Calculated properties

r²SCAN gives an O vacancy near the interface of HfO2/SiO2 on Si0.75Ge0.25(001) strained to Si (1.2 Å into the amorphous SiO2 from interface 1, the upper (001) face of Si0.75Ge0.25 against SiO2, total charge +1, reaction: among the atoms of Si-H-Si, a step that breaks Si-H and forms O-H) (remark: one path at one site in one model; a more direct path may be much lower; not checked against measurements) a forward activation energy of 2.73 eV.

HISS gives near-interface oxygen vacancy in a-SiO2/a-InGaZnO4 (1.6 Å into the amorphous SiO2 from interface 1, total charge +2, reaction: H in the O vacancy + H on a nearby anion → the vacancy + H2) (remark: one path at one site in one model; an end point may not be fully relaxed; may include a change elsewhere in the stack; more than one step, with one saddle converged; the path dips below its start; not checked against measurements) a forward activation energy of 1.16 eV.

r²SCAN+rVV10 gives an N dangling bond with three Ga back bonds close to the interface of Al2SiO5 on (0001) GaN (1.1 Å into the GaN from interface 2, the N face, (000-1), of GaN against Al2SiO5, total charge 0, reaction: among the atoms of N• + H2, a step that breaks N-H and forms N-H) (remark: one path at one site in one model; a more direct path may be much lower; not checked against measurements) a forward activation energy of 0.64 eV and an activation energy of the reverse reaction of 0.64 eV.

HSE06 gives regular O atom near the a-HfO2/a-InGaZn4O7 interface (1.8 Å into the amorphous InGaZn4O7 from interface 1, total charge +1, reaction: O-H → H on another O, sought towards the channel's middle) (remark: one path at one site in one model; not checked against measurements) a forward activation energy of 0.32 eV, an activation energy of the reverse reaction of 0.10 eV and an energy of reaction (final minus initial state) of 0.22 eV.